Task: estimate the r2SCAN result for the hcp Ru(0001) / about 10 Å of melt-quenched Ta / hcp Ru(0001) junction (mean over 3 small models, layers listed bottom up, close-packed rows aligned) (remark: this method missed its lab check; a learned potential made the glass; it has moments that may be an artifact).
Answer: rigid work of separation (at the weakest rigid cut) 5.08 J/m²

Task: estimate the RPBE result for O trapped at a vacancy in Co in Fm-3m (ferromagnetic, O next to 5 Co).
Answer: Bader charge of O -1.04 e, Bader volume of O 9.1 Å³, magnetic moment of O 0.19 μB and change in total magnetic moment from the perfect crystal -1.4 μB

Task: estimate the r2SCAN result for cadmium-doped Hf₀.₅Zr₀.₅O₂ in the polar Pca2_1 phase, Cd on 3.12% of cation sites with compensating V_O on 1.56% of O sites (σ = 0, Zr₁₆Hf₁₅CdO₆₃ SQS (one configuration), monodomain, direction 1 = longest axis, direction 3 = +P defined from the fluorite structure) (remark: not checked against measurements).
Answer: piezoelectric constant e33 -1.18 C/m², piezoelectric constant e31 -1.60 C/m², piezoelectric constant e32 -1.59 C/m², piezoelectric constant e15 -0.23 C/m² and piezoelectric constant e24 0.64 C/m²

Q: What does r2SCAN+rVV10 give for a full inhibitor layer of hexafluoroacetylacetone (enol) (bound by Hhfac → C5HO2F6* + ½ H2) on bare tungsten(110) (surface cell area 1.48 nm², 2.0 molecules nm⁻²)?
A: The diameter of the widest opening once the most weakly held molecule is removed is 5.0 Å, the fraction of the surface covered by the molecules' van der Waals spheres is 0.83, the diameter of the widest opening is 2.6 Å and the mean height of the molecules' top atoms above the surface is 4.3 Å.

Task: estimate the r2SCAN+rVV10 result for the band of the N-C stretch of CH3 bonded to N (mixed with the N-C stretch of CH2 bonded to C and N; skeletal bend at Hf bonded to three N and O; the highest in wavenumber of 3 such; one mode per cell) at the reacting site after the step O-H* + Hf(NEtMe)4 → O-Hf(NEtMe)3* + HNEtMe on OH-terminated amorphous SiO₂ (4.1 OH nm⁻²) (A_cell = 1.5 nm²) (remark: such values missed their lab check in r2SCAN+rVV10; one small patch, and a learned potential made the glass; the product may have lower forms).
Answer: harmonic wavenumber 1177 cm-1

Q: What does ωB97M-V without VV10//ωB97X-D3(BJ) give for gaseous Ti(OMe)2 (name: dimethoxotitanium)?
A: The dipole moment is 0.21 D.

Q: What does binary-encounter-Bethe (BEB) theory on Hartree-Fock orbitals with an ωB97M-V threshold give for gaseous CF3OCH3 (name: methyl trifluoromethyl ether) (remark: not checked against measurements)?
A: The total electron-impact ionization cross section at 15 eV is 0.167 Å², the total electron-impact ionization cross section at 20 eV is 0.900 Å², the total electron-impact ionization cross section at 30 eV is 3.25 Å², the total electron-impact ionization cross section at 50 eV is 6.10 Å², the total electron-impact ionization cross section at 70 eV is 7.34 Å² and the total electron-impact ionization cross section at 100 eV is 7.90 Å².

Task: estimate the rev-vdW-DF2 result for AlH(CH₃)₂F on RuAl(100) with Al termination and an F precoverage of 13.0 per nm² (lateral cell area: 1.07 nm²) (remark: this method missed its lab check on clean surfaces; the surface itself rearranges; the layer rearranges into a higher form than its reference, and a lower one may exist; it binds differently on the clean surface).
Answer: change in adsorption energy from the clean surface (positive if weaker) 2.08 eV

Q: What does transition-state theory on rev-vdW-DF2//r2SCAN+rVV10 give for the reaction Ru(tmm)(CO)3 → Ru(tmm)(CO)2* + CO* (Ru(tmm)(CO)3 = tricarbonyl(trimethylenemethane)ruthenium) at a full inhibitor layer of pentanenitrile (bound by BuCN → C5H8N* + ½ H2; 2.5 per nm²), less one molecule per cell, on bare ruthenium(0001) (A = 1.57 nm², P = 10 Pa) (remark: not checked against measurements; a higher saddle may lie on the way; an unconfirmed saddle; the inhibitors move aside, over an unknown barrier; the product can fall back, so it assumes a further step that takes 1 s; with estimated vibrations)?
A: The log10 of the net rate per site in s⁻¹, ignoring competing reactions (150 °C) is -0.6, the log10 of the net rate per site in s⁻¹, ignoring competing reactions (250 °C) is -0.5 and the log10 of the net rate per site in s⁻¹, ignoring competing reactions (350 °C) is -0.4.

Task: estimate the RPBE//r2SCAN+rVV10 result for the etch step F2(g) → F (on a further H) + F (on a further Si), with the surface's Si-H parted, which frees HF (the first reaction of F2 near the Si-Si back bond of (*Si)3SiF) on Si(111) with a full layer of H, one on each top Si atom (A = 1.15 nm² per surface cell) (remark: not checked against measurements).
Answer: reaction energy (from the separated reactants to the product) -6.18 eV

Q: What does r2SCAN give for an O atom (bonded to 3 Ga; 2.62 Å from the defect) at interstitial H (charge -1; as H on metal; nearest metals Zn at 1.6 Å, Ga at 1.8 Å, Ga at 2.7 Å, In at 3.1 Å and Ga at 3.3 Å) in amorphous InGaZnO4 (remark: not checked against measurements; a learned potential made the glass; usually not the lowest form at this charge; without the cell's charged background, about 0.2 eV higher per unit of positive charge; with the core hole its sign may differ)?
A: The initial-state O 1s binding-energy shift (relative to its element's mean in the defect-free film) is 0.40 eV and the initial-state O 1s binding-energy shift (relative to the same atom without the defect) is -0.34 eV.

Task: estimate the CCSD(T)//ωB97X-D3(BJ) result for dissociative electron attachment to gas-phase CuCl(NH₃) producing CuCl⁻ and NH₃ (remark: not checked against measurements).
Answer: thermochemical threshold energy at 0 K 0.59 eV

Q: What does DD-RSH-CAM give for a cobalt interstitial defect in ZrO₂ (zirconia) in No. 137 (remark: a lower state may be missing; a further charge may be stable; the carriers may be the host's own; a charge may not be stable; this method missed its lab check)?
A: The highest stable charge is 7 e.

Q: What does r2SCAN + transition-state theory with a kT/h prefactor give for O vacancy in the vicinity of the a-InGaZn₄O₇/a-HfO₂ interface (1.0 Å into the amorphous HfO2 from interface 1, total charge 0, reaction: the O vacancy + H2 → 2 H on its cations) (remark: one path at one site in one model; not checked against measurements)?
A: The log10 of the zero-point-corrected reverse rate per second (at 125 °C) is -6.8 and the log10 of the zero-point-corrected reverse rate per second (at 400 °C) is 1.5.

Task: estimate the HSE06 on r2SCAN+rVV10 geometries result for rs-AlN with 18.8% Si and 6.25% charge-compensating vacancies on the cation sites (relaxed lattice parameters and positions (zero stress), one Al₃₆Si₉N₄₈ SQS, no configurational averaging) (remark: the same calculation in r2SCAN+rVV10 missed its lab check).
Answer: energy relative to the wurtzite phase 331.7 meV per formula unit

Task: estimate the rev-vdW-DF2 result for the splitting of molecularly adsorbed P2 into 2 P adatoms on the Si-terminated (112) facet of tetragonal-phase MoSi₂ (remark: this method missed its lab check; the surface itself rearranges).
Answer: activation barrier from the adsorbed reactant 0.36 eV

Task: estimate the rev-vdW-DF2//r2SCAN+rVV10 result for the ligand transfer F* + AlCl(CH3)2 → CH3* + AlFCl(CH3), which hands CH3 to a top Sn atom (originally bonded to 5 O and 1 F) on fluorinated rutile SnO₂(110) (9.3 F/nm²) (A = 1.29 nm² per surface cell) (remark: not checked against measurements; other bonds change too; sensitive to the slab's thickness).
Answer: reaction energy (from the separated reactants to the separated products) -1.56 eV, reaction energy (from the separated reactants to the adsorbed products, before desorption) -1.82 eV and desorption energy of the gaseous product 0.26 eV

Q: What does r2SCAN give for a Zn atom (neighbours O at 1.94 and 2.05 Å; H at 1.63 Å; nearest metal Ga at 2.54 Å; 1.63 Å from the defect) at an O vacancy holding one H (charge 0; as H on metal; the missing O was bonded to 1 Ga and 3 Zn; nearest metals Zn at 1.7 Å, Zn at 2.0 Å, Ga at 2.2 Å, Zn at 2.7 Å and Ga at 3.3 Å) in amorphous Ga-Zn oxide (Ga:Zn = 1:1) (remark: not checked against measurements; a learned potential made the glass; the isotropic part lacks core polarization; this form is never the stable one in HSE06)?
A: The isotropic ⁶⁷Zn hyperfine coupling is 155 MHz, the principal ⁶⁷Zn hyperfine value (smallest in size) is 142 MHz, the principal ⁶⁷Zn hyperfine value (middle in size) is 144 MHz and the principal ⁶⁷Zn hyperfine value (largest in size) is 179 MHz.

Q: What does RPBE//rev-vdW-DF2 give for the dissociation step *CH₃C(O)₂CC(C)O → *CH₃C(O)O + *CC(C)O on the (110) facet of Mo (remark: not checked against measurements)?
A: The reaction energy (each species adsorbed separately) is -0.05 eV.

Task: estimate the r2SCAN+rVV10 result for polar orthorhombic (Pca21) Hf0.5Zr0.5O2 with Fe on 18.8% of the cation sites and compensating vacancies on 4.69% of the O sites (stress-free, one quasi-random Hf13Zr13Fe6O61 cell, uniform polarization reversal through the tetragonal structure) (remark: this method missed its lab check; an electronic state is unsure; the tetragonal structure is no minimum here, so the path may pass by others; real films switch at far lower fields).
Answer: intrinsic coercive field from the path's steepest slope (forward) 12.2 MV/cm and intrinsic coercive field from the path's steepest slope (backward) 8.8 MV/cm

Q: What does PBEsol on r2SCAN geometries give for 1/3[21̄1̄0](0001) slip in GaAs (gallium arsenide) in No. 186 (on the shuffle plane) (remark: not checked against measurements)?
A: The unstable stacking fault energy (relaxed only along the normal) is 1173 mJ/m².

Q: What does r2SCAN give for a phosphorus–hydrogen defect pair (P_{Si}–Hᵢ) in β-silicon nitride in No. 176 (charge state -2) (remark: such values missed their lab check; the frozen core may make Si's shifts 10 to 20% too large)?
A: The initial-state Si 2p binding-energy shift from the perfect crystal (one atom 2.8 Å from the defect's centre, the lower in value of 2 sorts there) is -1.47 eV, the initial-state Si 2p binding-energy shift from the perfect crystal (one atom 2.8 Å from the defect's centre, the higher in value of 2 sorts there) is -1.02 eV, the initial-state Si 2p binding-energy shift from the perfect crystal (one atom 2.9 Å from the defect's centre) is -1.21 eV, the initial-state Si 2p binding-energy shift from the perfect crystal (one atom 3.0 Å from the defect's centre, the lower in value of 2 sorts there) is -1.76 eV, the initial-state Si 2p binding-energy shift from the perfect crystal (one atom 3.0 Å from the defect's centre, the higher in value of 2 sorts there) is -0.97 eV and the initial-state Si 2p binding-energy shift from the perfect crystal (one atom 3.1 Å from the defect's centre) is -1.71 eV.

Task: estimate the optB88-vdW//rev-vdW-DF2 result for dissociation of adsorbed AlF₂I into AlF₂* and I* on Al-terminated Al₃Ti(110) (remark: this method puts whole depositions too far uphill).
Answer: reaction energy (each species adsorbed separately) 0.26 eV

Q: What does r2SCAN+rVV10 give for a Pca2_1 HfO₂ (010) slab in vacuum (2 cation layers) (unpassivated film, lattice optimized in the film plane, pre-relaxation areas, c is the polar axis) (remark: not checked against measurements; the film left that phase as it relaxed, and what it became depends on the search; the k-mesh can miss a band edge)?
A: The ionisation energy (mean of both faces) is 7.67 eV, the electron affinity (mean of both faces) is 4.00 eV and the calculated band gap (counting any surface states) is 3.66 eV.

Q: What does r2SCAN give for wurtzite-type GaN with calcium substituted on 25% and silicon on 25% of the cation sites (σ = 0, Ga₂₄Ca₁₂Si₁₂N₄₈ SQS (one configuration), homogeneous P reversal, wurtzite → h-BN-like → inverted wurtzite) (remark: the same calculation in r2SCAN+rVV10 missed its lab check; real films switch at far lower fields)?
A: The intrinsic coercive field from the path's steepest slope (forward) is 37.5 MV/cm and the intrinsic coercive field from the path's steepest slope (backward) is 50.0 MV/cm.

Q: What does r2SCAN give for wurtzite Al₀.₇₅Sc₀.₂₅N doped with O (6.25% of anion sites), charge-compensated by cation vacancies (2.08% of cation sites) ((0001) film, εxx = εyy = -2%, single SQS cell (Al₃₅Sc₁₂N₄₅O₃)) (remark: not checked against measurements)?
A: The static permittivity perpendicular to c (at fixed strain) is 8.67 and the static permittivity along c (at fixed strain) is 10.85.

Q: What does HSE06-D3(BJ)//r2SCAN+rVV10 give for the etch reaction 1/2 Al2O3(s) + 3 HCl(g) + 2 CO(g) → AlCl3(CO)2(g) + 1.5 H2O(g) of bulk Al2O3 in R-3c (remark: only r2SCAN+rVV10 has a lab check's verdict; the last uptake includes an O atom's return to its site)?
A: The overall reaction energy per atom removed is 0.65 eV.

Task: estimate the optB88-vdW//rev-vdW-DF2 result for the surface reaction Ir(C₂H₄)(CO)₃_ads → Ir(CO)₃_ads + C₂H₄_ads at the Al/Ir-terminated (110) surface of IrAl (remark: the same calculation in rev-vdW-DF2 missed its lab check; the barrier may be too low, as DFT didn't follow the whole path; the barrier may be far too high, as the path may not begin at the reactant's lowest pose).
Answer: activation barrier from the adsorbed reactant 0.68 eV

Q: What does HSE06 on r2SCAN geometries give for an O atom (bonded to 3 In at 2.03 to 2.09 Å) in amorphous In-Zn-O with In:Zn = 5:1 (undefected host, quenched structure no. 1) (remark: such values missed their lab check; a learned potential made the glass)?
A: The quadrupole coupling C_Q of ¹⁷O is 5.54 MHz.

Task: estimate the HSE06 on r2SCAN geometries result for a Zn atom (bonded to 3 O; to 4 O without the defect; 1.77 Å from the defect) at an O vacancy holding one H (charge -1; as H on metal; the missing O was bonded to 1 In and 3 Zn; nearest metals In at 1.4 Å, Zn at 1.8 Å, Zn at 2.1 Å, Zn at 2.7 Å and Zn at 3.3 Å) in amorphous In-Zn oxide (In:Zn = 1:3) (remark: such values missed their lab check; a learned potential made the glass; it may ionize in a larger cell; metals trap two of the electrons, and in HSE06 such forms are almost never as stable as charge +1; the sign means little, as η is near 1).
Answer: quadrupole coupling C_Q of ⁶⁷Zn -15.2 MHz

Q: What does r2SCAN give for O vacancy in the vicinity of the a-InGaZn₄O₇/a-Al₂O₃ interface (distance to interface 2 = 3.8 Å, in a-InGaZn₄O₇, nearest neighbors 1 × Ga, 1 × In, 1 × Zn) (remark: one site in one model; shallow levels aren't counted; the defect moves or rebonds away from this site; a nearby site is lower; a lower state of another sort isn't counted; a lower structure may be missing)?
A: The stable charge with the Fermi level at the VBM of amorphous InGaZn4O7 is 2 e and the stable charge with the Fermi level at the CBM of amorphous InGaZn4O7 is 0.00 e.

Q: What does r2SCAN give for an yttrium monovacancy in YSi (yttrium monosilicide) in No. 63 (remark: this method missed its lab check on diffusion in compounds)?
A: The effective formation energy (stoichiometric crystal at 300 °C) is 2.08 eV.